Calculated properties

VCrP (P-31m) was studied in r2SCAN meta-GGA, where its calculated band-gap energy equals 0.0 eV. Within r2SCAN meta-GGA, RuCo6Ag3 (P3m1) is found to have a net spin moment of 1.1 μB/atom. Co2Ag2Ir3 (Cm) (-0.8% biaxial strain in the (001) plane) was studied in HSE06 hybrid DFT (remark: doubtful: it relaxed to a cell whose proportions differ from the given one's by over 8%), where its atomic volume equals 15 Å³/atom. Within DFT-LDA, MnCo2Ge (Fm-3m) is found to have a net spin moment of 1.2 μB/atom. As measured, it has a saturation moment per atom of 1.28 μB (L21, spontaneous magnetisation at 4.2 or 5 K).